First-principles data

DFT (LDA) gives trigonal NaRbTeI₆ (No. 149) an effective mass of electrons of 0.71 m₀.
DFT-PBEsol predicts that trigonal ordered KSe₀.₇₅S₀.₂₅ (No. 156) has an aggregate compressional wave velocity V_P of 3.236 km s⁻¹, a shear sound speed (polycrystalline) of 1.844 km s⁻¹ and an elastic-constant Debye temperature T_D of 192.4 K.
EAM (force field) predicts that tetragonal PtCo₂Ti (No. 123) (remark: doubtful: it relaxed to a cell whose proportions differ from the given one's by over 8%) has a G_VRH of 61.80 GPa, an aggregate Young's modulus Y (VRH) of 167.6 GPa, an elastic stiffness constant C11 of 257.1 GPa, an elastic stiffness constant C12 of 165.2 GPa, an elastic stiffness constant C13 of 174.9 GPa and an elastic stiffness constant C33 of 211.0 GPa.
BLYP predicts that monoclinic TiWN (No. 12) (on the lattice of WMoN) has a DOS near E_F (about ±0.2 eV) of 0.716 states/eV per atom.
DFT-HSE06 gives Au5SiSb (P4/mmm) a theoretical E_gap of 0.00 eV.
PET-OMAD-S (machine-learned potential) gives K2ZnGeCl6 (R3) a lowest zone-centre optic mode frequency (negative when imaginary) of 38.39 cm⁻¹.
DFT-PBEsol gives BaB2PbO6 (R-3) (+3% biaxial strain in the (10-10) plane) an E_strain of 10.14 meV per atom and an average in-plane normal stress (+ tensile, − compressive) of 3.902 GPa.
DFT-HSE06 predicts that monoclinic In₃Sc₂YTe₄S₂ (No. 5) has a theoretical E_gap of 0.95 eV.
DFT-PBEsol predicts that monoclinic ordered Y₂NBr₂.₅Cl₀.₅ (No. 8) has an effective mass of electrons of 1.21 m₀.
DFT-r2SCAN predicts that SrCaAu2Ga2 (P-3m1) has a lowest zone-centre optic mode frequency (negative when imaginary) of 58.52 cm⁻¹.
DFT-PBEsol predicts that Mg5ZnSe6 (Cm) has an ε_s of 7.8.
r2SCAN0 predicts that orthorhombic ordered Ba₀.₇₅Ca₀.₂₅Te (No. 65) (-2% biaxial strain in the (001) plane) has a theoretical E_gap of 3.05 eV.
r2SCAN-L gives Cu2PbSe2Te (Imm2) (remark: doubtful: it includes the strain energy of another functional's geometry) a formation energy from the elements of -0.21 eV/atom.
PET-OMat-S+D3(BJ) (machine-learned potential) gives triclinic Cd₃ZnMg₂S₂Se₄ (No. 1) a bulk modulus of 55 GPa.
DFT-PBEsol predicts that C11b PdTi₂ (-0.75% uniaxial strain along [100]) has a DOS near E_F (about ±0.2 eV) of 0.626 states/eV per atom, an average electron speed at the Fermi level of 4.105 10⁵ m/s, an E_strain of 0.535 meV per atom and a tension-positive uniaxial stress of -1.161 GPa.
DFT-r2SCAN gives rhombohedral ordered Ga₀.₂Al₀.₈As₀.₂Sb₀.₈ (No. 160) a formation energy from the elements of -0.29 eV/atom.